Computed values

Calculations on a Sn-on-Bi substitution (SnBi) in AtBi2LuO4 (P4/mmm) (1 of 8 replaced) with HSE (remark: doubtful: it includes the strain energy of another functional's geometry) yield a substitutional energy of 0.69 eV.
Calculations on Cr2AgS4 (C2/m) with HSE yield a net magnetization of 0.72 μB per atom.
With HSE, we obtain for a neutral missing N atom (VN) in Al4As4GaN (Cm) (50-site supercell) a computed energy gap between occupied and unoccupied states of 0.455 eV, a total spin magnetic moment of the cell of 1 Bohr magnetons and a largest on-site spin moment of 0.050 Bohr magnetons.
Calculations on the (100) surface of LaIrSbO (P4/nmm) (10.5 Å film) with DFT-LDA (remark: doubtful: it includes the strain energy of another functional's geometry) yield a specific surface energy of 1.24 J/m².